At the PBE0-D3(BJ)/SMD//B3LYP-D4 level, the oxidative reaction of H2O2 with the Ge–H bond of Ge(SiH3)(OH)2–H (a molecular model of SiGe) in aqueous medium (extra explicit H2O: 3, etchant: 1 M, path: alternative to the lowest found, mechanism: one-step oxidation) (remark: this method missed its lab check; ωB97M-V's barriers for Ge and SiGe are far above those from measured etch rates) shows a free energy of activation ΔG_act (25 °C, max. rise from reactants or any prior minimum) of 124.4 kJ/mol. According to LC-ωPBE-D3(BJ)/SMD//B3LYP-D4, the reaction of HF with InCl2(H2O)–SbH2 (model compound for InSb) that cleaves the In–Sb linkage in aqueous solution (explicit solvation by 3 extra H2O, etchant conc. 1 M, alternate mechanism to the lowest found, via initial addition of the new ligand to the metal) (remark: this method missed its lab check; the vibrations don't confirm a saddle; the metal has fewer neighbors than in many solids, so may react far more easily than its film; the metal may hold too few waters; ωB97M-V's barriers on metals are below measured ones) has a free energy of activation ΔG_act (25 °C, max. rise from reactants or any prior minimum) of 96.5 kJ/mol. According to PBE0-D3(BJ)/SMD//B3LYP-D4, bond-breaking attack by aqueous HF, with H3O⁺ present, on the Ti–O bond of the Ti-silicate model cluster Ti(OSiH3)2(OH)–OSiH3 (reactants plus 3 explicit H2O, preformed etchant complex conc. 1 M, incoming group attaches to the metal first) (remark: this method missed its lab check; the metal has fewer neighbors than in many solids, so may react far more easily than its film; the metal may hold too few waters; ωB97M-V's barriers on metals are below measured ones; forms with a further bridge, which can be much lower, were left out) has a free energy of activation ΔG_act (25 °C, max. rise from reactants or any prior minimum) of 30.4 kJ/mol and a log10 k (Eyring, per bond, k in s⁻¹, 25 °C, 1 M preassociated etchant) of 7.5. At the LC-ωPBE-D3(BJ)/SMD//B3LYP-D4 level, the aqueous cleavage of the Si-Si bond of SiH2(SiH3)-SiH3 (a cluster model of silicon) by water (no further explicit waters, etchant at 1 mol/L, direct path with no adduct) (remark: this method missed its lab check) shows a free energy of activation ΔG_act (25 °C, max. rise from reactants or any prior minimum) of 193.2 kJ/mol and a log₁₀(k_TST/s⁻¹) per bond (pure H₂O, 25 °C) of -21.0. At the ωB97M-V/C-PCM//B3LYP-D4 level, the aqueous cleavage of the Sn-O bond of Sn(OH)3-OZn(OH)(H2O)2 (a cluster model of an oxide of In, Ga, Zn or Sn, such as IGZO or ITO) by H2O2 (keeping its O-O bond) (explicit solvation by 3 extra H2O, etchant conc. 1 M, alternate mechanism to the lowest found, via initial addition of the new ligand to the metal) (remark: this method missed its lab check; the metal has fewer neighbors than in many solids, so may react far more easily than its film; the metal may hold too few waters; ωB97M-V's barriers on metals are below measured ones; forms with a further bridge, which can be much lower, were left out) shows a free energy of activation ΔG_act (25 °C, max. rise from reactants or any prior minimum) of 48.6 kJ/mol. At the PBE0-D3(BJ)/SMD//B3LYP-D4 level, Hf(OH)3-OHf(OH)3 + NH2OH(aq) (Hf–O cleavage, attack via the etchant's O, HfO2 cluster model) (extra explicit waters: 3, etchant: 1 M, path: new group binds to the metal first) (remark: this method missed its lab check; the metal has fewer neighbors than in many solids, so may react far more easily than its film; the metal may hold too few waters; ωB97M-V's barriers on metals are below measured ones; forms with a further bridge, which can be much lower, were left out) shows a free energy of activation ΔG_act (25 °C, max. rise from reactants or any prior minimum) of 46.8 kJ/mol and a log10(k_Eyring/s⁻¹) per bond at 25 °C with 1 mol/L etchant of 4.6. At the r²SCAN-D4/SMD//B3LYP-D4 level, water attack facilitated by H3PO4(aq) on the SiN_x model cluster Si(NH2)2F-NHSiH3 with rupture of the Si–N bond (associative attack at 1 molar etchant, with 3 more water molecules included explicitly) (remark: this method missed its lab check; probably overstates the barrier, as another protonated group would leave first; another of the molecules may react from a side branch more easily; ωB97M-V's Si-N barriers are far below those from measured etch rates) shows a free energy of activation ΔG_act (25 °C, max. rise from reactants or any prior minimum) of 63.7 kJ/mol and a log10(k_Eyring/s⁻¹) per bond at 25 °C with 1 mol/L etchant of 1.6. According to r²SCAN-D4/SMD//B3LYP-D4, the HCl-mediated splitting of the Sc–O bond in the Sc(OH)2(H2O)-OSi(OH)3 cluster model of scandium silicate in aqueous media (reactants plus 3 explicit H2O, preformed etchant complex conc. 1 M, incoming group attaches to the metal first) (remark: this method missed its lab check; the metal has fewer neighbors than in many solids, so may react far more easily than its film; the metal may hold too few waters; ωB97M-V's barriers on metals are below measured ones; forms with a further bridge, which can be much lower, were left out) has a free energy of activation ΔG_act (25 °C, max. rise from reactants or any prior minimum) of 50.9 kJ/mol and a log10 k (Eyring, per bond, k in s⁻¹, 25 °C, 1 M preassociated etchant) of 3.9.